Simulation summary

| compound | space group | case | theory | remark | result | lab value |
|---|---|---|---|---|---|---|
| Cd1 Co1 Rh1 Sc1 | Imm2 | - | hybrid DFT (HSE06) | - | calculated band gap E_g 0.00 eV | - |
| PoTeSe4 | P2/m | +3.6% shear strain between [100] and [010] | LDA (VWN) | doubtful: the gap is so narrow that the bands may be crossed or inverted | calculated band gap E_g 0.07 eV | - |
| ordered Mg0.2Zn0.8O | I-4 | - | DFT (r2SCAN) | - | average volume per atom 11.8 A^3/atom | - |
| NbW | Cmmm | at 2.5 GPa | DFT (r2SCAN) | - | λ 0.295; electron mean free path at 300 K 14.82 nm | - |
| Sc2 Se4 Sn1 | Fd-3m | - | DSH | - | calculated E_g^dir 1.506 eV | - |
| Au2 Pt3 | P-3m1 | +3% biaxial strain in the (11-20) plane | PET-OMAD-S (machine-learned potential) | without LO-TO splitting | highest Γ-point phonon frequency 142 cm^-1 | - |
| HgPbF6 | R-3 | - | DFT (PBEsol) | doubtful | total (electronic + ionic) dielectric constant 8.6 | - |
| Ge2 Zr1 | Fddd | - | AM05 | doubtful: it includes the strain energy of another functional's geometry | ΔH_f -0.64 eV/atom | - |
| Al2 Ba1 O9 Sr2 Zr1 | P-3m1 | - | optB88-vdW | - | ΔH_f -3.26 eV/atom | - |
| Be1 Hg7 S1 Se7 | P3m1 | - | PET-MAD-S 1.6+D3(BJ) (machine-learned potential) | - | bulk modulus B 51 GPa | - |
| LuTaS4 | C2/c | +1.5% uniaxial strain along [001] | HSE12+SOC | - | calculated band gap E_g 1.52 eV | - |
| Cd1 Te1 | - | +1% uniaxial strain along [111], other dimensions held | WC | - | calculated E_g^dir 0.493 eV | unstrained Cd1 Te1 (F-43m): band gap = 1.45 eV (bulk) |